Task: estimate the r2SCAN+U+rVV10 result for trigonal Cs3Cu2HgCl9 (P-3m1, #164).
Answer: ρλ along the worst axis 52.0 ×10⁻¹⁶ Ω m² and spin polarization P of the electric current 0.0 %

Q: What does r2SCAN+rVV10 give for monoclinic AgPSe3 (C2/m, #12)?
A: The hole mass 11° off the bc-plane normal is 0.62 m_0, the mh at 11° to [001] is 0.80 m_0 and the hole mass along the b-axis is 1.2 m_0.

Task: estimate the r2SCAN meta-GGA result for orthorhombic HfFeAl (Imma, #74).
Answer: absorptive part of the interband relative permittivity at 3 eV 13 and absorptive part of the interband relative permittivity at 5 eV 7.3

Task: estimate the HSE06 hybrid DFT result for rhombohedral Li3Al3SiO8 (R-3m, #166).
Answer: calculated band gap Eg 8.25 eV

Q: What does r2SCAN meta-GGA give for tetragonal La5Cu2Ag (I4/mcm, #140)?
A: The DOS at the Fermi level is 1.08 per eV per atom.

Task: estimate the r2SCAN meta-GGA result for orthorhombic WFeP (Pnma, #62).
Answer: average spin moment per W atom including induced moments 0.28 μB

Q: What does r2SCAN+rVV10 give for monoclinic Ba3Au4Sb2 (C2/m, #12)?
A: The Ba 5p orbital occupancy per atom is 6.0, the barycentre of the filled part of the Ba 5p band referenced to the Fermi energy is -13.56 eV, the Au 5d orbital occupancy per atom is 9.8, the barycentre of the filled part of the Au 5d band referenced to the Fermi energy is -4.26 eV, the Sb 5s orbital occupancy per atom is 1.8 and the barycentre of the filled part of the Sb 5s band referenced to the Fermi energy is -9.06 eV.

Q: What does r2SCAN meta-GGA give for tetragonal Sc5Mg4Cu (P4/mmm, #123)?
A: The average Bader volume of Sc is 17.0 Å³, the average Bader volume of Mg is 26.3 Å³ and the average Bader volume of Cu is 29.2 Å³.